Simulation summary

Cu$_{2}$MnF$_{6}$ [No. 12] by DFT (PBEsol) => formation enthalpy -1.79 eV/atom
Mg$_{2}$ZnS$_{2}$Se [No. 36] by MACE-MPA-0 (machine-learned potential) => formation enthalpy -1.17 eV/atom